Rb2K2Al3GaH16 in C2/m by GGA-PBEsol (remark: doubtful: the cell and its end members may not have kept one structure) → E<sub>mix</sub> (ref. RbKAl<sub>2</sub>H<sub>8</sub> and RbKGa<sub>2</sub>H<sub>8</sub>, both Cmmm) 1.946 meV atom⁻¹